DFT results

1. reaction MoCp2Cl2* + Al(CH3)2* → MoCp2Cl* + Al(CH3)2Cl* on Mo(110): optB88-vdW//rev-vdW-DF2 (remark: the same calculation in rev-vdW-DF2 missed its lab check; only an estimate, as no saddle converged) Ea relative to separately adsorbed reactants 1.09 eV
2. reaction Ru(CH3)Cp(CO)2* + O* → Ru(CH2)Cp(CO)2* + OH* on Ru(0001): rev-vdW-DF2 (remark: this method missed its lab check) Ea relative to separately adsorbed reactants 1.33 eV
3. reaction CuH* + H* → Cu* + H2* on Al-terminated θ-CuAl2(001): rev-vdW-DF2 (remark: this method missed its lab check; the saddle is only one stage's, and another may be higher; a lower minimum lies just before the saddle; DFT didn't follow the whole path) Ea relative to separately adsorbed reactants 0.65 eV
4. cyclo[C(CHC)CCHCHCH]_ad + O_ad → cyclo[C(CHC)CCCHCH]_ad + OH_ad on the (111) surface of Ir: optB88-vdW//rev-vdW-DF2 (remark: the same calculation in rev-vdW-DF2 missed its lab check) Ea relative to separately adsorbed reactants 1.49 eV
5. the reaction Rh(acac)* + O* → Rh(CH3C(O)CHC(CH2)O)* + OH* on Rh(111), acac: acetylacetonate: optB88-vdW//rev-vdW-DF2 (remark: the same calculation in rev-vdW-DF2 missed its lab check; the barrier may be too low, as DFT didn't follow the whole path) Ea relative to separately adsorbed reactants 1.02 eV
6. reaction WCp2* + O* → W(Cp)* + cyclo[CH(O)CHCHCHCH]* on W(110): RPBE//rev-vdW-DF2 (remark: the saddle is only one stage's, and another may be higher; DFT didn't follow the whole path) Ea relative to separately adsorbed reactants 2.28 eV
7. reaction MoF6* + H* → MoF5* + HF* on Si-terminated tetragonal MoSi2(112) precovered with 7.3 H per nm², 1.24 nm² of surface per periodic cell: optB88-vdW//rev-vdW-DF2 (remark: the same calculation in rev-vdW-DF2 missed its lab check on clean surfaces' barriers; the surface itself rearranges; the layer rearranges into a higher form than its reference, and a lower one may exist; a ligand has nearly left the adsorbed molecule; a lower path, on which other bonds change too, may exist) Ea relative to separately adsorbed reactants 2.32 eV
8. the reaction Nb(CH3)2* + H* → Nb(CH3)* + CH4* on Si-terminated NbSi2(10-12): optB88-vdW//rev-vdW-DF2 (remark: the same calculation in rev-vdW-DF2 missed its lab check; a bond is so stretched that an adsorbate may be little more than its pieces; the surface itself rearranges; the saddle is only one stage's, and another may be higher; the path may not begin at the reactant's pose; DFT didn't follow the whole path) Ea relative to separately adsorbed reactants 0.84 eV
9. Ti(CH3)2* + H* → Ti(CH3)* + CH4* on the Si-terminated TiSi(210) surface (b < c < a): rev-vdW-DF2 (remark: this method missed its lab check; the saddle is only one stage's, and another may be higher; a lower minimum lies just before the saddle; DFT didn't follow the whole path) Ea relative to separately adsorbed reactants 0.70 eV
10. the reaction Cu(iPr-amd)* + H* → Cu* + HiPr-amd* on Cu(111), HiPr-amd: N,N'-diisopropylacetamidine, iPr-amd: N,N'-diisopropylacetamidinate: r²SCAN+rVV10//rev-vdW-DF2 (remark: the same calculation in rev-vdW-DF2 missed its lab check; the saddle is only one stage's, and another may be higher; DFT didn't follow the whole path) Ea relative to separately adsorbed reactants 0.88 eV
11. surface reaction Al(CH3)3I* + TiI3* → Al(CH3)2I* + Ti(CH3)I3* on the Al-terminated γ-TiAl(110) surface: rev-vdW-DF2 (remark: this method missed its lab check; the saddle is only one stage's, and another may be higher; a lower minimum lies just before the saddle; DFT didn't follow the whole path; a reactant or product has no intact minimum) Ea relative to separately adsorbed reactants 0.13 eV